First-principles data

[rev-vdW-DF2] elementary step *N(CH3)2 + *CH3OH → *HN(CH3)2 + *CH3O on the Mo(110) surface: breaking O-H bond distance at the TS = 0.99 Å, forming N-H bond distance at the TS = 2.16 Å, transition-state imaginary-mode wavenumber with immobile slab atoms, sign dropped = 100 cm^-1, total net Bader charge of the adsorbed species in the TS geometry = -0.55 e, ZPE correction to the forward barrier = 0.00 eV